{"formula": "Ge1 Nb1 Ru2", "sg": "Fm-3m", "case": "on the lattice of HfRu2Ge", "xc": "HSE06", "theoretical bandgap energy [eV]": 0.00}
{"formula": "As1 B2 P1", "sg": "P-4m2", "case": "1 + 1 superlattice", "xc": "r²SCAN", "theoretical bandgap energy [eV]": 1.29}